First-principles data

According to PET-OMAD-S (machine-learned potential), a neutral Va$_\text{S}$ center (site 4 of 8) in ZrWMo$_2$S$_8$ (P3m1) (36-atom cell, from the pure elements) (remark: doubtful: it includes the strain energy of another functional's geometry) has a ΔE$_f$ of 3.18 eV.